Simulation summary

Crystal, Space group, Case, Functional, Average volume per atom [A^3/atom]
Al2Ga3N5, R3m, ε_biax = -0.75% in the (0001) plane, PET-OMat-S (machine-learned potential), 11.2